According to r2SCAN meta-GGA, dilute-limit Be incorporation in hexagonal titanium aluminum carbide 312 [P6_3/mmc, No. 194] has a heat of solution of Be on C's site of 2.35 eV, a heat of solution of Be on C's site at saturation of 2.60 eV and a change of volume by one atom of Be on C's site of 6.5 Å³.